Computed values

* amorphous SiO<sub>2</sub> with 4.1×10¹⁴ OH/cm², reaction O-[C4H12NSi]* + Hf(NO3)4 → O-Hf(NO3)3* + [C4H12NSi]NO3 at a full inhibitor layer of bis(dimethylamino)dimethylsilane (bound by SiMe2(NMe2)2 + H* → SiC4H12N* + C2H7N; 2.1 per nm²), 1.45 nm² slab cell, gas phase at 10 Pa: transition-state theory on rev-vdW-DF2//r2SCAN+rVV10 (remark: not checked against measurements; one patch of a glass that a learned potential made; the slab has a lower form; with estimated vibrations) base-10 logarithm of the per-site net rate in s⁻¹ at 150 °C, assuming no competing reactions -27.3, base-10 logarithm of the per-site net rate in s⁻¹ at 250 °C, assuming no competing reactions -22.5, base-10 logarithm of the per-site net rate in s⁻¹ at 350 °C, assuming no competing reactions -19.3
* aqueous [Cr(OH)3(H2O)3], octahedral, quartet: ωB97M-V/SMD//B3LYP-D4 with no outer waters WBO(Cr–OH) 0.58, Wiberg bond order between Cr and coordinated water 0.22
* the gas-phase reaction Zr(NCO)4 → Zr(NCO)3 + NCO: a collision-limit estimate on PBE0-D3(BJ) (remark: not checked against measurements) log10(k∞,max/s⁻¹) at 200 °C -35.2, log10(k∞,max/s⁻¹) at 300 °C -25.7, log10(k∞,max/s⁻¹) at 400 °C -19.0
* NiAl in Pm-3m, step along [011] on the Al-ended (100) surface, unreconstructed, one layer high, from the vicinal (3 -1 1) surface with terraces 6.1 Å wide, second lowest-energy edge termination in PBEsol at midway chemical potentials, whose least coordinated atom is Al with 6 neighbours, stoichiometric: r2SCAN+rVV10 on rescaled PBEsol geometries (remark: this method missed its lab check) energy to form one repeat length of step edge 500 meV, step line energy 123.7 meV/Å
* an isolated pair of neutral Zn and Re atoms, lowest electronic state found, positive if the Re end is positive: scalar-relativistic r2SCAN dipole moment with the atoms 1.4 Å apart 2.35 D, dipole moment with the atoms 1.5 Å apart 1.97 D, dipole moment with the atoms 1.6 Å apart 1.59 D, dipole moment with the atoms 1.8 Å apart 0.92 D, dipole moment with the atoms 2 Å apart 0.82 D, dipole moment with the atoms 2.2 Å apart 0.70 D
* melt-quenched amorphous InGaZnO<sub>4</sub> (quench rate 3 K/ps), In atom (bonded to 6 O; 2.45 Å from the defect) at interstitial H (charge -1; as a hydroxyl; nearest metals In at 2.5 Å, In at 2.5 Å, In at 2.7 Å, Zn at 2.8 Å and Zn at 2.8 Å): LAK on r2SCAN geometries (remark: such values missed their lab check, which had only other elements; a learned potential made the glass; it may ionize in a larger cell; metals trap two of the electrons, and in HSE06 such forms are almost never as stable as charge +1; includes a lasting rearrangement of the glass; the sign means little, as η is near 1) ¹¹⁵In quadrupolar coupling constant C_Q 181 MHz
* post-reaction complex for the gas-phase ligand metathesis PtF<sub>6</sub> + AlH(CH<sub>3</sub>)<sub>2</sub> → PtHF<sub>5</sub> + Al(CH<sub>3</sub>)<sub>2</sub>F, on the triplet surface: ωB97X-D3(BJ) scissile Pt–F bond distance 3.97 Å, Mayer bond order for the platinum–fluorine bond that undergoes cleavage in the reaction 0.00, scissile Al–H bond distance 3.08 Å, Mayer bond order for the aluminum–hydrogen bond that undergoes cleavage in the reaction 0.00, Pt–H distance (bond formed in the reaction) 1.54 Å, Mayer bond order of the Pt–H bond formed in the reaction 0.89
* a-InGaZnO (In:Ga:Zn = 4:2:3), O atom (bonded to 1 In and 2 Ga; 3.49 Å from the defect) at an O vacancy holding two H (charge +2; as one H on metal and a hydroxyl; the missing O was bonded to 2 In and 2 Ga; nearest metals Ga at 1.8 Å, Ga at 2.2 Å, In at 2.4 Å, In at 2.5 Å and Zn at 3.5 Å): HSE06 on r2SCAN geometries (remark: such values missed their lab check; a learned potential made the glass) ¹⁷O quadrupolar coupling constant C_Q 5.90 MHz
* gas-phase dissociation AlMe2(GeH3)⁺ → AlMe(GeH3)⁺ + CH3: ωB97M-V//ωB97X-D3(BJ) (remark: not checked against measurements) D(0 K) 1.35 eV
* S at the coincidence interface of Cu(001) with TiN(001), one solute atom per 0.83 nm², matched at 13:9 surface cells, rotated by 33.7°, TiN strained by 1.5% and 1.5%: r2SCAN (remark: not checked against measurements; an idealized interface, with no sites tried inside the TiN) free-surface segregation energy, solute on the TiN fracture surface, referenced to a substitutional site in bulk copper (negative if bound) -1.67 eV
* CF<sub>4</sub> on Co(0001): rev-vdW-DF2 max. F-C bond length (adsorbate) 1.34 Å
* Mo (110), bare, bis(diethylamino)silane adsorbed on a full inhibitor layer of butanethiol (bound by BuSH → C4H9S* + ½ H2; 5.9 per nm²), 1.54 nm² periodic slab model: optB88-vdW//r2SCAN+rVV10 (remark: not checked against measurements) E<sub>ads</sub> of the molecule (negative = bound) -0.72 eV
* V2H in I41/amd, r2SCAN structure: HSE06 + Boltzmann transport with a constant mean free path (remark: the same calculation in r2SCAN missed its lab check) 295 K Hall concentration (unsigned, from the mean Hall coefficient) 5.21 ×10²² cm⁻³, Hall mobility per nm of mean free path at 295 K 1.51 cm²/(V s)
* transition state of the gas-phase reaction Hf(CH3)2Cp2 + SiF(OH)(OSiH3)2 → Hf(OSiF(OSiH3)2)(CH3)Cp2 + CH4, singlet path; second reactant: a molecular model of a silanol beside a fluoride; surface modeled: silica: ωB97X-D3(BJ) length of the Hf-C bond being cleaved 2.49 Å, Hf-C Mayer bond order (breaking bond) 0.76, length of the H-O bond being cleaved 1.04 Å, H-O Mayer bond order (breaking bond) 0.62, bond-forming Hf···O distance 2.34 Å, Mayer bond order of the developing hafnium–oxygen bond 0.33
* gas-phase reaction HfCp2Me2 → HfCp2Me + Me: a collision-limit estimate on ωB97M(2)//PBE0-D3(BJ) (remark: not checked against measurements) log10(k∞,max/s⁻¹) at 200 °C -12.8, log10(k∞,max/s⁻¹) at 300 °C -7.3, log10(k∞,max/s⁻¹) at 400 °C -3.4
* clean Si(100) (p(2×2), buckled dimers), one impact of a neutral 25 eV Ar atom, incident along the normal, on a line that passes 1.79 Å from Si at the top and 0.84 Å from Si 1.4 Å below the top, slab at 0 K, at the moment of the greatest force on the projectile: PBEsol on r2SCAN geometries (remark: not checked against measurements; one trajectory, not a mean) PE vs. resting slab + distant projectile 8.16 eV
* W (110), bare, reaction HfCp(NMe2)3 → Hf(C5H5)(NMe2)2* + NMe2* (HfCp(NMe2)3 = (cyclopentadienyl)tris(dimethylamido)hafnium) at a full inhibitor layer of ethanethiol (bound by EtSH → C2H5S* + ½ H2; 6.1 per nm²), 1.48 nm² slab cell, gas phase at 10 Pa: transition-state theory on rev-vdW-DF2//r2SCAN+rVV10 (remark: not checked against measurements; from a constrained structure, not a true saddle; the final products' energy is unknown; with estimated vibrations) base-10 logarithm of the per-site net rate in s⁻¹ at 150 °C, assuming no competing reactions -70.7, base-10 logarithm of the per-site net rate in s⁻¹ at 250 °C, assuming no competing reactions -58.6, base-10 logarithm of the per-site net rate in s⁻¹ at 350 °C, assuming no competing reactions -50.3
* Cl interstitial in amorphous In-Ga-Zn-O (In:Ga:Zn = 1:4:1), Fermi energy at E<sub>C</sub>, chemical potential set by ½Cl<sub>2</sub>: HISS (remark: a learned potential made the glass; not checked against measurements) σ(E<sub>f</sub>) over sites, q = -1 0.44 eV
* bare (100) face of TiN, reaction Ru(EtCp)(dmpd) → Ru(EtCp)* + dmpd* (Ru(EtCp)(dmpd) = (2,4-dimethylpentadienyl)(ethylcyclopentadienyl)ruthenium) at a full inhibitor layer of butanethiol (bound by BuSH → C4H9S* + ½ H2; 5.6 per nm²), less one molecule per cell,, 1.78 nm² slab cell, gas phase at 10 Pa: transition-state theory on rev-vdW-DF2//r2SCAN+rVV10 (remark: not checked against measurements; from a constrained structure, not a true saddle; its electronic state is in doubt; the final products' energy is unknown; the inhibitors move aside, over an unknown barrier; the reference layer relaxed to a lower form; with estimated vibrations) base-10 logarithm of the per-site net rate in s⁻¹ at 150 °C, assuming no competing reactions -99.7, base-10 logarithm of the per-site net rate in s⁻¹ at 250 °C, assuming no competing reactions -81.0, base-10 logarithm of the per-site net rate in s⁻¹ at 350 °C, assuming no competing reactions -68.2
* C at the (11-22)[1-100] symmetric tilt grain boundary of hcp Ru, one solute per 0.95 nm² of boundary area: PBEsol (remark: the same calculation in r2SCAN missed its lab check) solute trapping energy at the most stable trap site relative to an interstitial site in bulk Ru, negative if trapped -0.98 eV
* antipolar Pbca ZrO<sub>2</sub> (100) slab in vacuum (6 cation layers), (a, b, c) = (10.1, 5.3, 5.1) Å for indexing, bare slab in a (1 × 2) simulation cell: r2SCAN+rVV10 (remark: not checked against measurements; the k-mesh can miss a band edge) IP (average of both sides) 7.39 eV, average electron affinity (EA) of the top and bottom surfaces 3.31 eV, calculated electronic band gap (counting any surface states) 4.08 eV
* borophosphosilicate glass with three B and two P to 14 Si (modelled as Si28B6P4O75), reaction Si-O + HF → Si-F + H-O of one molecule with one Si-O bond, mean over 3 typical bonds: rev-vdW-DF2 on r2SCAN+rVV10 geometries (remark: the same calculation in r2SCAN+rVV10 missed its lab check on reaction energies; the glass is a bond-switching model) product-state energy with the free molecule plus empty glass as the zero of energy (negative = more stable) 0.04 eV
* tetragonal (P42/nmc) phase of ZrO<sub>2</sub> doped with Gd on 12.5% of cation sites, with 3.12% of the O sites vacant for charge compensation, polar-phase (001) in-plane lattice, ε<sub>∥</sub> = -2%, this phase in its lowest-energy epitaxial orientation, single quasirandom Zr<sub>28</sub>Gd<sub>4</sub>O<sub>62</sub> supercell: LDA (remark: not checked against measurements; 4f levels left out) calculated electronic band gap (counting any defect levels) 3.83 eV
* elementary step Ti(CH3)I3* → TiI3* + CH3* on Al-terminated γ-phase TiAl(110): rev-vdW-DF2 (remark: this method missed its lab check) activation energy from the adsorbed reactant 0.52 eV
* Hf(NH<sub>3</sub>)F<sub>3</sub> on Hf/N-terminated HfN(100): rev-vdW-DF2 (remark: this method missed its lab check; the program warned about an electronic state) E<sub>f</sub> (vs. Hf(s), HF(g), NH<sub>3</sub>(g), H<sub>2</sub>(g)) -7.75 eV
* bare (10-10) face of AlN, C atom (bonded to 3 H and C) of intact adsorbed EtOH, surface coverage 1.08 nm⁻²: HSE06 ΔSCF on r2SCAN+rVV10 geometries (remark: not checked against measurements; at best metastable, as a reacted form is lower) core-level C 1s binding-energy shift (relative to C bonded to 3 H and C in gaseous EtOH) -0.06 eV
* HfO<sub>2</sub> (polar orthorhombic Pca2₁) doped with Pr on 6.25% of the cation sublattice and charge-balanced by vacancies on 1.56% of O sites, 0 GPa, Hf<sub>30</sub>Pr<sub>2</sub>O<sub>63</sub> quasirandom supercell, single configuration: PBEsol (remark: not checked against measurements) cell length a 5.256 Å, b-axis length 5.042 Å, lattice constant c 5.082 Å
* the reaction SiH4* → SiH3* + H* on Si-terminated C49-TiSi2(021) (axes a < c < b): r2SCAN+rVV10//rev-vdW-DF2 (remark: the same calculation in rev-vdW-DF2 missed its lab check) activation energy from the adsorbed reactant 0.06 eV, transition-state energy relative to the gas-phase reactant -0.16 eV
* a-InGaZnO (In:Ga:Zn = 1:3:2), O atom (bonded to 2 In and 1 Ga; 3.45 Å from the defect) at interstitial H (charge +1; as a hydroxyl; nearest metals Ga at 2.4 Å, In at 2.7 Å, In at 2.7 Å, Ga at 3.0 Å and Zn at 3.3 Å): HSE06 on r2SCAN geometries (remark: such values missed their lab check; a learned potential made the glass; the sign means little, as η is near 1) ¹⁷O quadrupolar coupling constant C_Q 3.89 MHz
* amorphous In-Zn-O with In:Zn = 1:5, O atom (neighbours Zn at 1.97 Å (which has 4 O), Zn at 1.98 Å (4 O), Zn at 2.00 Å (3 O), In at 2.14 Å (5 O); 3.66 Å from the defect) at an O vacancy (charge 0; the missing O was bonded to 1 In and 3 Zn; nearest metals Zn at 1.6 Å, Zn at 1.7 Å, In at 2.2 Å, Zn at 2.6 Å and Zn at 3.1 Å): LAK ΔSCF on r2SCAN geometries (remark: not checked against measurements; a learned potential made the glass) O 1s core-level binding energy shift relative to the O average in the defect-free film 0.51 eV
* HfO<sub>2</sub>(-111) (monoclinic, clean surface), surface Hf atom (bonded to 6 O, and to Cl of the adsorbate; 1.3 Å below the adsorbate-free surface's top heavy atom) beside reacted HCl (split into Cl (on Hf) and H (on O)), surface coverage 0.76 nm⁻²: PBEsol ΔSCF on r2SCAN+rVV10 geometries (remark: its lab check passed, but had no case like this; other products may be lower; less sure for a transition metal in a compound) Hf 4f7/2 binding energy shift relative to the substrate peak 0.10 eV
* CH<sub>3</sub>CH<sub>2</sub>CHC on (010)-oriented ScSi with a mixed Sc/Si terminating layer (crystal axes chosen so that c < a < b): optB88-vdW//rev-vdW-DF2 (remark: the same calculation in rev-vdW-DF2 missed its lab check; the program warned about an electronic state) formation energy referenced to gas-phase CH<sub>4</sub> and H<sub>2</sub> 3.33 eV